{"compound": "AlTi7", "space_group": "#225", "system": "point defect V_Ti (q = 0) (next to 12 Ti), 32-atom host supercell", "method": "LDA", "mean density of states in a window of roughly ±0.4 eV centred on EF [states/eV per atom]": 1.380}
{"compound": "Ag8Ca3Ga", "space_group": "#8", "system": "point defect Ga_Ca (q = 0) (next to 12 Ag and 4 Ca), 36-atom host supercell", "method": "r2SCAN+SOC", "mean density of states in a window of roughly ±0.4 eV centred on EF [states/eV per atom]": 0.391}
{"compound": "hP12-B2W", "method": "r2SCAN+SOC", "mean density of states in a window of roughly ±0.4 eV centred on EF [states/eV per atom]": 0.256}
{"compound": "Al9Mg5", "space_group": "#166", "system": "point defect Mg_Al (q = 0) (site 1 of 3), 56-atom host supercell", "method": "HSE06", "mean density of states in a window of roughly ±0.4 eV centred on EF [states/eV per atom]": 0.363}
{"compound": "delafossite CoO2Pd", "system": "point defect Na_Pd, 1-in-7 replacement", "method": "HSE06", "mean density of states in a window of roughly ±0.4 eV centred on EF [states/eV per atom]": 0.044}
{"compound": "MgGa3", "space_group": "I4/mmm", "method": "PBEsol", "mean density of states in a window of roughly ±0.4 eV centred on EF [states/eV per atom]": 0.360}
{"compound": "MoNbSe4", "space_group": "#160", "system": "point defect Nb_Mo (q = 0), 24-atom host supercell", "method": "HSE06+D3(BJ)", "mean density of states in a window of roughly ±0.4 eV centred on EF [states/eV per atom]": 0.449}
{"compound": "Pd2Si2Y", "space_group": "#139", "system": "point defect Pt_Pd, 5.56% Pt doping", "method": "r2SCAN", "mean density of states in a window of roughly ±0.4 eV centred on EF [states/eV per atom]": 0.456}